Computed values

Formula & Space group & System & Method & Remark & ΔS_max magnitude (0–5 T) [J/(kg K)] & Peak isothermal entropy change per unit volume in a 5 T field [mJ/(cm³ K)] \\
\hline
pyrochlore Mn2Sc2O7 & - & couplings: orders-hse06, transition: Curie, tesla: 5, scale: 0.5 & classical Monte Carlo in a field (on HSE06's hand-scaled couplings and r2SCAN+U's moments) & with the couplings times 0.5 & 19.0 & 89 \\
MnRuAs & P-62m & couplings: response, transition: Curie, tesla: 5 & UppASD on linear response in r2SCAN & - & 2.8 & 24 \\